Computed values

[r²SCAN] rhombohedral Y8SbB18 (R3m), middle pair: shortest Sb···Sb pair distance d_min = 4.407 Å
[rVV10] triclinic Ge14Sb2Se19 (P1), middle pair: shortest Sb···Sb pair distance d_min = 6.275 Å
[r²SCAN] triclinic Cs6Na2Pb7Sb (P1), close pair: shortest Sb···Sb pair distance d_min = 4.413 Å
[r²SCAN] Ta6SbAs8P3 (P1), close pair: shortest Sb···Sb pair distance d_min = 3.067 Å
[r²SCAN] Co17Sb (C2/m), middle pair: shortest Sb···Sb pair distance d_min = 3.601 Å
[r²SCAN] triclinic Ba2Pd4SbS7 (P1), far pair: shortest Sb···Sb pair distance d_min = 3.245 Å
[r²SCAN] triclinic La3NiInSbS6 (P1), middle pair (remark: not the ground state): shortest Sb···Sb pair distance d_min = 2.917 Å
[r²SCAN] trigonal Ge7SbSi16 (P-3m1), far pair: shortest Sb···Sb pair distance d_min = 4.625 Å
[r²SCAN] monoclinic La3Ni3Au3Sn5Sb (P2), far pair: shortest Sb···Sb pair distance d_min = 6.299 Å
[rVV10] Ta4SbS7 (P-6m2), middle pair: shortest Sb···Sb pair distance d_min = 3.511 Å
[r2SCAN+D3(BJ)] monoclinic Ta3W3S6SbTe5 (Cm), far pair: shortest Sb···Sb pair distance d_min = 7.131 Å
[r²SCAN] triclinic Ni5SbGe2S8 (P1), close pair: shortest Sb···Sb pair distance d_min = 4.421 Å
[r²SCAN] orthorhombic Fe8Pt7Sb (Fmmm), close pair: shortest Sb···Sb pair distance d_min = 3.045 Å